Calculated properties

formula & symmetry & case & functional & remark & result \\
\hline
α-quartz SiO2 & P3221 & +2.25% uniaxial strain along [0001] & MACE-MPA-0 (machine-learned potential) & - & total energy per atom referenced to zero strain 1.905 meV/atom; σ_uniaxial (tensile > 0) 2.047 GPa \\
rutile SnO2 & P42/mnm & -2% biaxial strain in the (001) plane & DFT (PBE) & - & total energy per atom referenced to zero strain 9.101 meV/atom; average of the two in-plane principal stresses (tension taken as positive) -5.636 GPa \\
wurtzite gallium mononitride & P6_3mc & ε_biax = +1.5% in the (0001) plane, all other strains zero & DFT (PBEsol) & - & total energy per atom referenced to zero strain 7.070 meV/atom; average of the two in-plane principal stresses (tension taken as positive) 6.617 GPa \\
TiSi & Cmmm & +1.12% shear strain between [010] and [001] & PET-OMAD-S (machine-learned potential) & - & total energy per atom referenced to zero strain 0.205 meV/atom; τ 0.330 GPa \\
CdPbSe2 & R-3m & +1.5% (0001) biaxial strain & DFT (PBEsol) & - & total energy per atom referenced to zero strain 2.811 meV/atom; average of the two in-plane principal stresses (tension taken as positive) 1.249 GPa \\
NbTaAgLiO6 & R3 & +2% [1-100] uniaxial strain & DFT (PBEsol) & - & total energy per atom referenced to zero strain 1.988 meV/atom; σ_uniaxial (tensile > 0) 2.973 GPa \\
Al2O3 (aluminium oxide) & Pna2_1 & -2.4% (010) biaxial strain & PET-OMat-S (machine-learned potential) & - & total energy per atom referenced to zero strain 12.82 meV/atom; average of the two in-plane principal stresses (tension taken as positive) -9.373 GPa \\
CoFeMn & I4mm & [100], [001] shear strain component = +3.38% & MACE-MPA-0 (machine-learned potential) & - & total energy per atom referenced to zero strain 5.065 meV/atom; τ 4.291 GPa \\
MoTiS2Se2 & P3m1 & +1.5% (0001) biaxial strain & GFN1-xTB (tight binding) & doubtful: it relaxed to a cell whose proportions differ from the given one's by over 8% & total energy per atom referenced to zero strain 4.149 meV/atom; average of the two in-plane principal stresses (tension taken as positive) 2.182 GPa \\
famatinite (Cu3SbS4) & - & +1.5% (100) biaxial strain & PET-OMat-S (machine-learned potential) & - & total energy per atom referenced to zero strain 1.755 meV/atom; average of the two in-plane principal stresses (tension taken as positive) 0.977 GPa \\
tetragonal TiBe12 & - & +2.25% (100) biaxial strain & MACE-MPA-0 (machine-learned potential) & - & total energy per atom referenced to zero strain 9.114 meV/atom; average of the two in-plane principal stresses (tension taken as positive) 7.347 GPa \\
TiZrHf2N4 & P2/m & -2% (001) biaxial strain & PET-OMat-S (machine-learned potential) & - & total energy per atom referenced to zero strain 11.99 meV/atom; average of the two in-plane principal stresses (tension taken as positive) -8.720 GPa \\
W2GaCuO8 & P2 & [001], [010] shear strain component = +2.25% & PET-MAD-S 1.6 (machine-learned potential) & - & total energy per atom referenced to zero strain 0.963 meV/atom; τ 1.343 GPa \\
PtNa2H4 & I4/mmm & ε_biax = +3% in the (100) plane, all other strains zero & PET-OMAD-S (machine-learned potential) & - & total energy per atom referenced to zero strain 3.965 meV/atom; average of the two in-plane principal stresses (tension taken as positive) 1.529 GPa \\
BiSbSeTe2 & Pm & [010], [100] shear strain component = +1.5% & PBE+D3(BJ) & - & total energy per atom referenced to zero strain 0.596 meV/atom; τ 0.417 GPa \\
MoWS3Se & P3m1 & -1.5% (0001) biaxial strain & PBE+D3(BJ) & - & total energy per atom referenced to zero strain 7.574 meV/atom; average of the two in-plane principal stresses (tension taken as positive) -4.398 GPa \\